First-principles data

With LAK on r2SCAN geometries, we obtain for a Zn atom (bonded to 4 O; 3.49 Å from the defect) at interstitial H (charge +1; as a hydroxyl; nearest metals In at 2.6 Å, In at 2.6 Å, In at 2.7 Å, In at 2.8 Å and Zn at 3.5 Å) in amorphous mixed oxide of indium, gallium and zinc in the atomic proportions 5:1:6 (remark: such values missed their lab check; a learned potential made the glass; includes a lasting rearrangement of the glass) a ⁶⁷Zn quadrupolar coupling constant C_Q of 21.2 MHz.

With LAK on r2SCAN geometries, we obtain for a Zn atom (bonded to 4 O; 3.74 Å from the defect) at interstitial H (charge -1; as H on metal; nearest metals Ga at 1.5 Å, Ga at 2.8 Å, Zn at 3.0 Å, Ga at 3.1 Å and Zn at 3.7 Å) in low-density a-InGaZnO₄ (ρ = 5.24 g/cm³) (remark: such values missed their lab check; a learned potential made the glass; usually not the lowest form at this charge) a ⁶⁷Zn quadrupolar coupling constant C_Q of -31.7 MHz.

With HSE06 on r2SCAN geometries, we obtain for a Zn atom (neighbours O at 1.91, 1.92, 2.04 and 2.39 Å; nearest metal Zn at 2.97 Å; 2.15 Å from the defect) at an O vacancy (charge +2; the missing O was bonded to 1 In, 1 Ga and 1 Zn; nearest metals Zn at 2.1 Å, Ga at 2.7 Å, In at 2.9 Å, Zn at 3.4 Å and Ga at 3.5 Å) in amorphous mixed oxide of indium, gallium and zinc in the atomic proportions 1:2:1 (remark: such values missed their lab check; a learned potential made the glass; includes a lasting rearrangement of the glass) a ⁶⁷Zn quadrupolar coupling constant C_Q of 32.1 MHz and a η (EFG) of 0.56.

With r²SCAN, we obtain for a Zn atom (bonded to 3 O; to 4 O without the defect; 2.76 Å from the defect) at an O vacancy holding two H (charge +2; as one H on metal and a hydroxyl; the missing O was bonded to 4 Zn; nearest metals Zn at 2.1 Å, Zn at 2.2 Å, Zn at 2.3 Å, Zn at 2.8 Å and Zn at 3.7 Å) in amorphous oxide of Ga and Zn in the atomic ratio 1:5 (remark: such values missed their lab check; a learned potential made the glass) a ⁶⁷Zn quadrupolar coupling constant C_Q of 57.2 MHz and a η (EFG) of 0.14.

Calculations on a Zn atom (bonded to 5 O; 2.32 Å from the defect) at interstitial H (charge +1; as a hydroxyl; nearest metals Zn at 2.3 Å, Zn at 2.4 Å, Ga at 2.5 Å, Zn at 2.5 Å and Zn at 2.6 Å) in amorphous oxide of Ga and Zn in the atomic ratio 1:2 with LAK on r2SCAN geometries (remark: such values missed their lab check; a learned potential made the glass) yield a ⁶⁷Zn quadrupolar coupling constant C_Q of -15.2 MHz.

With r²SCAN, we obtain for a Zn atom (bonded to 4 O; to 5 O without the defect; 2.51 Å from the defect) at an O vacancy (charge +2; the missing O was bonded to 2 In, 1 Ga and 1 Zn; nearest metals In at 2.3 Å, In at 2.3 Å, Zn at 2.5 Å, Ga at 2.9 Å and In at 3.3 Å) in amorphous mixed oxide of indium, gallium and zinc in the atomic proportions 5:1:3 (remark: such values missed their lab check; a learned potential made the glass; the structure isn't a minimum in HSE06; includes a lasting rearrangement of the glass) a ⁶⁷Zn quadrupolar coupling constant C_Q of 44.2 MHz and a η (EFG) of 0.52.

Calculations on a Zn atom (bonded to 5 O; to 4 O without the defect; 3.55 Å from the defect) at an O vacancy holding one H (charge -1; as H on metal; the missing O was bonded to 2 In and 2 Zn; nearest metals Zn at 1.5 Å, In at 2.1 Å, In at 2.2 Å, Zn at 2.4 Å and In at 3.4 Å) in amorphous mixed oxide of indium, gallium and zinc in the atomic proportions 2:1:1 with r²SCAN (remark: such values missed their lab check; a learned potential made the glass; it may ionize in a larger cell; metals trap two of the electrons, and in HSE06 such forms are almost never as stable as charge +1) yield a ⁶⁷Zn quadrupolar coupling constant C_Q of 15.3 MHz and a η (EFG) of 0.44.

With HSE06 on r2SCAN geometries, we obtain for a Zn atom (bonded to 4 O; 2.97 Å from the defect) at an O vacancy (charge 0; the missing O was bonded to 2 In and 2 Zn; nearest metals Zn at 1.7 Å, In at 1.7 Å, In at 2.3 Å, Zn at 3.0 Å and Ga at 3.5 Å) in amorphous mixed oxide of indium, gallium and zinc in the atomic proportions 1:1:2 (remark: such values missed their lab check; a learned potential made the glass; the structure isn't a minimum in HSE06) a ⁶⁷Zn quadrupolar coupling constant C_Q of 37.2 MHz.

Calculations on a Zn atom (bonded to 5 O; 3.40 Å from the defect) at interstitial H (charge +1; as a hydroxyl; nearest metals Ga at 2.3 Å, Zn at 2.5 Å, In at 2.6 Å, In at 2.9 Å and Ga at 2.9 Å) in amorphous mixed oxide of indium, gallium and zinc in the atomic proportions 1:3:6 with HSE06 on r2SCAN geometries (remark: such values missed their lab check; a learned potential made the glass) yield a ⁶⁷Zn quadrupolar coupling constant C_Q of 19.4 MHz.

With r²SCAN, we obtain for a Zn atom (bonded to 4 O at 1.89 to 2.12 Å) in amorphous In-Zn oxide (In:Zn = 2:1) (defect-free, quenched sample 2) (remark: such values missed their lab check; a learned potential made the glass) a ⁶⁷Zn quadrupolar coupling constant C_Q of -21.0 MHz and a η (EFG) of 0.67.

Calculations on a Zn atom (bonded to 4 O; 3.31 Å from the defect) at interstitial H (charge +1; as a hydroxyl; nearest metals Ga at 2.3 Å, Zn at 2.4 Å, Ga at 3.3 Å, Zn at 3.3 Å and Zn at 3.4 Å) in amorphous mixed oxide of indium, gallium and zinc in the atomic proportions 1:3:2 with LAK on r2SCAN geometries (remark: such values missed their lab check; a learned potential made the glass) yield a ⁶⁷Zn quadrupolar coupling constant C_Q of -38.9 MHz.

Calculations on a Zn atom (bonded to 4 O; 2.33 Å from the defect) at interstitial H (charge +1; as a hydroxyl; nearest metals Zn at 2.3 Å, In at 2.3 Å, Zn at 2.4 Å, Ga at 2.7 Å and Zn at 3.0 Å) in amorphous mixed oxide of indium, gallium and zinc in the atomic proportions 2:1:3 with r²SCAN (remark: such values missed their lab check; a learned potential made the glass) yield a ⁶⁷Zn quadrupolar coupling constant C_Q of -13.9 MHz and a η (EFG) of 0.65.

With r²SCAN, we obtain for a Zn atom (bonded to 5 O; 2.91 Å from the defect) at an O vacancy holding two H (charge +2; as one H on metal and a hydroxyl; the missing O was bonded to 3 Ga; nearest metals Ga at 1.6 Å, Ga at 2.0 Å, Ga at 2.3 Å, Zn at 3.1 Å and Ga at 3.2 Å) in amorphous oxide of Ga and Zn in the atomic ratio 2:1 (remark: such values missed their lab check; a learned potential made the glass; the sign means little, as η is near 1) a ⁶⁷Zn quadrupolar coupling constant C_Q of -16.6 MHz and a η (EFG) of 0.96.

With r²SCAN, we obtain for a Zn atom (bonded to 5 O at 1.99 to 2.32 Å) in amorphous In-Ga-Zn oxide (In:Ga:Zn = 1:4:1) (defect-free, quenched sample 1) (remark: such values missed their lab check; a learned potential made the glass) a ⁶⁷Zn quadrupolar coupling constant C_Q of -11.7 MHz and a η (EFG) of 0.88.

With HSE06 on r2SCAN geometries, we obtain for a Zn atom (bonded to 4 O; 3.58 Å from the defect) at interstitial H (charge -1; as H on metal; nearest metals Zn at 1.6 Å, In at 2.0 Å, Zn at 2.3 Å, Zn at 2.8 Å and In at 3.3 Å) in amorphous oxide of In and Zn in the atomic ratio 1:2 (remark: such values missed their lab check; a learned potential made the glass; usually not the lowest form at this charge) a ⁶⁷Zn quadrupolar coupling constant C_Q of 23.8 MHz.

With HSE06 on r2SCAN geometries, we obtain for a Zn atom (bonded to 4 O and 1 H; to 4 O without the defect; 1.74 Å from the defect) at interstitial H (charge -1; as H on metal; nearest metals Zn at 1.7 Å, Zn at 1.7 Å, Zn at 2.9 Å, In at 2.9 Å and Zn at 3.1 Å) in amorphous oxide of In and Zn in the atomic ratio 1:3 (remark: such values missed their lab check; a learned potential made the glass; usually not the lowest form at this charge) a ⁶⁷Zn quadrupolar coupling constant C_Q of 24.9 MHz.

With r²SCAN, we obtain for a Zn atom (bonded to 4 O at 1.88 to 2.19 Å) in amorphous mixed oxide of indium, gallium and zinc in the atomic proportions 1:1:4 (defect-free, quenched sample 4) (remark: such values missed their lab check; a learned potential made the glass) a ⁶⁷Zn quadrupolar coupling constant C_Q of -31.7 MHz and a η (EFG) of 0.70.

With HSE06 on r2SCAN geometries, we obtain for a Zn atom (bonded to 4 O; 3.08 Å from the defect) at interstitial H (charge -1; as H on metal; nearest metals In at 1.8 Å, Zn at 2.3 Å, Zn at 2.7 Å, Zn at 2.9 Å and Zn at 3.0 Å) in amorphous oxide of In and Zn in the atomic ratio 1:1 (remark: such values missed their lab check; a learned potential made the glass; usually not the lowest form at this charge; includes a lasting rearrangement of the glass) a ⁶⁷Zn quadrupolar coupling constant C_Q of -26.3 MHz.

With LAK on r2SCAN geometries, we obtain for a Zn atom (bonded to 5 O; 3.51 Å from the defect) at interstitial H (charge -1; as H on metal; nearest metals In at 1.8 Å, Zn at 1.9 Å, Ga at 2.7 Å, In at 2.9 Å and In at 3.3 Å) in amorphous In-Ga-Zn oxide (In:Ga:Zn = 3:1:1) (remark: such values missed their lab check; a learned potential made the glass; usually not the lowest form at this charge) a ⁶⁷Zn quadrupolar coupling constant C_Q of 20.0 MHz.

With r²SCAN, we obtain for a Zn atom (with a share of the trapped electrons; neighbours O at 1.96, 2.01 and 2.06 Å; nearest metal Zn at 2.48 Å; 3.6 Å from the defect) at interstitial H (charge -1; as a hydroxyl; nearest metals Zn at 2.4 Å, Zn at 2.5 Å, In at 2.6 Å, Zn at 2.7 Å and In at 2.9 Å) in amorphous oxide of In and Zn in the atomic ratio 1:5 (remark: such values missed their lab check; a learned potential made the glass; it may ionize in a larger cell; metals trap two of the electrons, and in HSE06 such forms are almost never as stable as charge +1) a ⁶⁷Zn quadrupolar coupling constant C_Q of -10.6 MHz and a η (EFG) of 0.22.

With HSE06 on r2SCAN geometries, we obtain for a Zn atom (neighbours O at 1.94, 2.06 and 2.08 Å; H at 1.63 Å; nearest metal In at 3.13 Å; 1.63 Å from the defect) at interstitial H (charge -1; as H on metal; nearest metals Zn at 1.6 Å, In at 1.9 Å, In at 2.4 Å, In at 3.1 Å and In at 3.2 Å) in amorphous mixed oxide of indium, gallium and zinc in the atomic proportions 4:2:3 (remark: such values missed their lab check; a learned potential made the glass; usually not the lowest form at this charge; includes a lasting rearrangement of the glass) a ⁶⁷Zn quadrupolar coupling constant C_Q of -20.0 MHz and a η (EFG) of 0.46.

Calculations on a Zn atom (bonded to 5 O; to 4 O without the defect; 2.54 Å from the defect) at interstitial H (charge +1; as a hydroxyl; nearest metals Zn at 2.3 Å, Zn at 2.3 Å, Zn at 2.5 Å, In at 2.6 Å and In at 2.7 Å) in amorphous In-Ga-Zn oxide (In:Ga:Zn = 3:1:2) with HSE06 on r2SCAN geometries (remark: such values missed their lab check; a learned potential made the glass) yield a ⁶⁷Zn quadrupolar coupling constant C_Q of -16.5 MHz.

With HSE06 on r2SCAN geometries, we obtain for a Zn atom (bonded to 4 O; 3.24 Å from the defect) at an O vacancy holding two H (charge +2; as one H on metal and a hydroxyl; the missing O was bonded to 2 In, 1 Ga and 1 Zn; nearest metals In at 1.6 Å, Ga at 2.4 Å, In at 2.5 Å, Zn at 2.8 Å and In at 3.7 Å) in amorphous In-Ga-Zn oxide (In:Ga:Zn = 4:1:1) (remark: such values missed their lab check; a learned potential made the glass) a ⁶⁷Zn quadrupolar coupling constant C_Q of 33.9 MHz.

With r²SCAN, we obtain for a Zn atom (bonded to 4 O; 2.59 Å from the defect) at interstitial H (charge -1; as a hydroxyl; nearest metals Ga at 2.5 Å, Ga at 2.5 Å, Zn at 2.5 Å, Zn at 2.6 Å and Zn at 2.8 Å) in amorphous oxide of Ga and Zn in the atomic ratio 1:1 (remark: such values missed their lab check; a learned potential made the glass; metals trap two of the electrons, and in HSE06 such forms are almost never as stable as charge +1) a ⁶⁷Zn quadrupolar coupling constant C_Q of 24.2 MHz and a η (EFG) of 0.38.